Computed values

compound & case & functional & remark & result \\
\hline
OH-terminated m-HfO₂(-111) (terminal OH: 2.3 nm⁻², bridging OH: 2.3 nm⁻²) & Hf atom (in Br2HHfO; bonded to O and 2 Br, and to 3 O of the surface) of the adsorbed product of the step O-HfBr3* + H2O → O-HfBr2(OH)* + HBr (earlier: HfBr4 binds at O-H and loses Br as HBr), adsorption density 0.76 nm⁻² & r²SCAN ΔSCF on r²SCAN+rVV10 geometries & its lab check passed, but had no case like this; the product may have lower forms; less sure for a transition metal in a compound & binding energy offset of the hafnium 4f7/2 photoemission peak from the substrate's own peak 0.47 eV; initial-state contribution to the Hf 4f7/2 core-level shift relative to the substrate peak 0.28 eV; final-state (screening) contribution to the Hf 4f7/2 binding energy shift from the substrate line 0.19 eV \\
(101) surface of α-cristobalite SiO₂ with a single-silanol density of 4.9 nm⁻² & Hf atom (in Cl3H2HfO3Ti; bonded to 3 O, and to 2 O of the surface) of the adsorbed product of the step Hf-O-H* + TiCl4 → Hf-O-TiCl3* + HCl (earlier: HfCl4 binds at O-H and loses Cl as HCl, then H2O replaces the grafted group's Cl with OH, releasing HCl (three times)), adsorption density 0.61 nm⁻² & r²SCAN ΔSCF on r²SCAN+rVV10 geometries & not checked against measurements; the product may have lower forms; less sure for a transition metal in a compound & Hf 4f7/2 XPS peak shift in binding energy, referenced to Hf with 4 bonded Cl neighbours in HfCl₄ vapour -1.10 eV; ΔBE_initial(Hf 4f7/2) vs. Hf bonded to 4 Cl in HfCl₄(g) -0.70 eV; Hf 4f7/2 core-level shift minus its initial-state part, relative to Hf bonded to 4 Cl in gas-phase HfCl₄ -0.40 eV \\